DFT results

DFT (PBEsol) run on WC-type VN (No. 187), +3% uniaxial strain along [1-100], other dimensions held (remark: without LO-TO splitting) finished: highest optical phonon frequency at Γ = 587 cm-1
optB88-vdW run on MnRu (No. 65) (remark: not the ground state) finished: DOS within ~0.2 eV of E_F = 1.393 states/eV per atom, mean Fermi velocity ⟨v_F⟩ = 3.360 10⁵ m/s, spin polarization near the Fermi level = 41.04 %, maximum local spin moment = 2.831 μ_B